Calculated properties

Calculations on the etch step *Al + *OH + HF(g) + H2O(g) → *Al-F + H2O(g) + H2O(g) (HF turning OH into H2O, with H2O as the proton's relay) on OH-terminated α-Al2O3(0001) (hydroxylated, 15.3 bridging groups per nm²) (lateral cell area of 1.37 nm²) with rev-vdW-DF2//r2SCAN+rVV10 (remark: not checked against measurements) yield a co-adsorption energy of both molecules before reaction (negative if bound) of -1.29 eV and an overall reaction energy at the most favorable site found, separated reactants to separated products of -0.70 eV. Calculations on the etch step (*O)2SiF2 + HF(g) + NH3(g) → (*O)SiF3 + *OH + NH3(g) (HF breaking the Si-O back bond, with NH3 as the proton's relay; once the site has reacted with 1 HF) on α-cristobalite SiO2(101) with a surface fluorine density of 4.9 nm⁻² (periodic slab with a lateral area of 1.63 nm²) with HSE06-D3(BJ)//r2SCAN+rVV10 with a ωB97M-V cluster correction (remark: not checked against measurements) yield a co-adsorption energy of the two reactant molecules (negative if bound) of -0.97 eV, a ΔE (separated reactants → separated products) of -0.29 eV, a ΔE_rxn from isolated reactants to adsorbed products (before desorption) of -1.09 eV and an energy required to desorb the volatile reaction product of 0.79 eV. Calculations on the etch step *GaF2 + *O + HF(g) + H2O(g) → *GaF2-F + *O-H + H2O(g) (HF splitting its H-F bond over GaF2 and O, with H2O as the proton's relay) on Ga2O3(010) (β phase) with a fluorinated surface of 2.9 terminal and 8.7 bridging F per square nanometre (at a site with one Ga that starts bonded to F at 1.75, F at 1.99, O at 1.87, O at 1.87 and O at 2.05 Å, 1.37 nm² cell) with HSE06-D3(BJ)//r2SCAN+rVV10 (remark: not checked against measurements; the surface is metastable, as it has a lower form) yield a co-adsorption energy of the two reactant molecules (negative if bound) of -2.42 eV and a ΔE (separated reactants → separated products) of -0.38 eV. Calculations on the etch step *Ga + *NH2 + HF(g) + NH3(g) → *Ga-F + NH3(g) + NH3(g) (HF turning NH2 into NH3, with NH3 as the proton's relay) on GaN(10-10) surface with one NH2 on every surface Ga atom and one H on every surface N atom (periodic slab with a lateral area of 0.99 nm²) with RPBE//r2SCAN+rVV10 (remark: not checked against measurements) yield a co-adsorption energy of the two reactant molecules (negative if bound) of -0.39 eV, a ΔE (separated reactants → separated products) of -1.09 eV, a ΔE_rxn from isolated reactants to adsorbed products (before desorption) of -0.10 eV and an energy cost of releasing both volatile products from the surface into the gas phase of -0.98 eV.